crystal  case  method  remark  result
clean Si(001)-2×1, strained by −3.0% in its plane  reaction PH3(g) → PH2* + H* (dissociative adsorption) at the two atoms of one dimer (bare Si and bare Si), 2.22 nm² cell  HSE06-D3(BJ)//r²SCAN+rVV10  not checked against measurements  adsorption energy prior to reaction, negative for binding -1.47 eV; reaction energy with the separated reactants as the zero of energy, to the product -2.38 eV
(0001) face of alpha-quartz SiO2 bearing 9.7 fluorine atoms per square nanometer  etch step (*O)2SiF2 + HF(g) → (*O)SiF3 + *OH (HF breaking the Si-O back bond), cell area 1.44 nm²  HSE06-D3(BJ)//r²SCAN+rVV10 with a CCSD(T) cluster correction  not checked against measurements  pre-reaction adsorption energy (negative = favorable) -0.24 eV; product energy minus the sum of the isolated reactant energies 0.03 eV
H-terminated Si(110) except at the reaction site  reaction SiH2Cl2(g) → SiHCl2* + H* (dissociative adsorption) at two bonded surface atoms (bare Ge and bare Ge), 1.25 nm² supercell  rev-vdW-DF2//r²SCAN+rVV10  not checked against measurements  adsorption energy prior to reaction, negative for binding -0.38 eV; reaction energy with the separated reactants as the zero of energy, to the product -1.53 eV